{"compound": "TiTlCsF₆", "space_group": "#149", "method": "vdW-DF3-opt2", "orientationally averaged effective hole mass (harmonic average) [mₑ]": 4.542}
{"compound": "Sr₂CN₂BrI", "space_group": "#8", "method": "GW (G0W0@r²SCAN)", "computed energy band gap [eV]": 5.90}